First-principles data

At the r²SCAN level, orthorhombic Ta₂NbRuPt₂ in Pmma shows a mean net atomic charge of Ta from Bader analysis of 1.26 e, a mean net atomic charge of Nb from Bader analysis of 1.09 e, a mean net atomic charge of Ru from Bader analysis of -1.00 e and a mean net atomic charge of Pt from Bader analysis of -1.30 e. At the r²SCAN level, hexagonal Y₃Mg₃Ir₂Ag in P6̄2m shows a mean net atomic charge of Y from Bader analysis of 1.61 e, a mean net atomic charge of Mg from Bader analysis of 1.39 e, a mean net atomic charge of Ir from Bader analysis of -3.06 e and a mean net atomic charge of Ag from Bader analysis of -2.90 e. At the r2SCAN+rVV10 level, triclinic C₁₀H₁₃Cl₂N₃O₄ in P1̄ shows a mean net atomic charge of C from Bader analysis of 0.50 e, a mean net atomic charge of H from Bader analysis of 0.35 e, a mean net atomic charge of O from Bader analysis of -1.28 e, a mean net atomic charge of N from Bader analysis of -1.33 e and a mean net atomic charge of Cl from Bader analysis of -0.23 e. According to r²SCAN, bowieite (rhodium sesquisulfide) has a mean net atomic charge of Rh from Bader analysis of 0.60 e and a mean net atomic charge of S from Bader analysis of -0.40 e. According to r²SCAN, YNi2Ga3 in P6/mmm has a mean net atomic charge of Y from Bader analysis of 1.68 e, a mean net atomic charge of Ni from Bader analysis of -0.55 e and a mean net atomic charge of Ga from Bader analysis of -0.19 e. At the r²SCAN level, AcBiOS2 in P4/nmm shows a mean net atomic charge of Bi from Bader analysis of 1.33 e, a mean net atomic charge of Ac from Bader analysis of 2.21 e, a mean net atomic charge of O from Bader analysis of -1.43 e and a mean net atomic charge of S from Bader analysis of -1.06 e. At the r²SCAN level, tetragonal KNaSeO₄ in I4̄ shows a mean net atomic charge of K from Bader analysis of 0.89 e, a mean net atomic charge of Na from Bader analysis of 0.90 e, a mean net atomic charge of Se from Bader analysis of 2.95 e and a mean net atomic charge of O from Bader analysis of -1.19 e. At the r²SCAN level, CrNiIr2 in I4/mmm shows a mean net atomic charge of Cr from Bader analysis of 1.07 e, a mean net atomic charge of Ni from Bader analysis of 0.17 e and a mean net atomic charge of Ir from Bader analysis of -0.62 e. According to r²SCAN, tetragonal LiAcOS in P4/nmm has a mean net atomic charge of Li from Bader analysis of 0.87 e, a mean net atomic charge of Ac from Bader analysis of 2.19 e, a mean net atomic charge of O from Bader analysis of -1.44 e and a mean net atomic charge of S from Bader analysis of -1.63 e. According to r2SCAN+U, rhombohedral KBa₄Np₃O₁₂ in R3̄ has a mean net atomic charge of K from Bader analysis of 0.82 e, a mean net atomic charge of Ba from Bader analysis of 1.61 e, a mean net atomic charge of Np from Bader analysis of 2.63 e and a mean net atomic charge of O from Bader analysis of -1.26 e. According to r²SCAN, Bi6Ti3RuO18 in P1 has a mean net atomic charge of Bi from Bader analysis of 2.01 e, a mean net atomic charge of Ti from Bader analysis of 2.30 e, a mean net atomic charge of Ru from Bader analysis of 2.23 e and a mean net atomic charge of O from Bader analysis of -1.18 e. According to r2SCAN+rVV10, rhombohedral TiNb₂Se₂S₄ in R3m has a mean net atomic charge of Ti from Bader analysis of 1.63 e, a mean net atomic charge of Nb from Bader analysis of 1.75 e, a mean net atomic charge of Se from Bader analysis of -0.80 e and a mean net atomic charge of S from Bader analysis of -0.88 e.